At the r2SCAN+rVV10 level, interstitial C at the coincidence interface of NiAl(110) with two sheets of graphene (solute coverage of one atom per 1.04 nm², surface unit cells matched 9:20, relative rotation 30°, 0.8% and -1.2% strain on graphene) (remark: not checked against measurements; an idealized interface, with no sites tried inside the graphene; may not be fully relaxed) shows a free-surface segregation energy from an interstitial site in bulk NiAl (negative if bound) (solute on the graphene fracture surface) of 3.46 eV. According to DFT (r2SCAN), interstitial O at the coincidence interface of NiAl(110) with Ru(0001) (one solute atom per 0.93 nm², matched at 8:15 surface cells, rotated by 30°, Ru strained by -0.2% and -2.2%) (remark: not checked against measurements; an idealized interface, with no sites tried inside the Ru; the conductor would break within itself first) has a free-surface segregation energy (interstitial, bulk NiAl reference, solute on the NiAl fracture face, negative = binding) of -2.66 eV.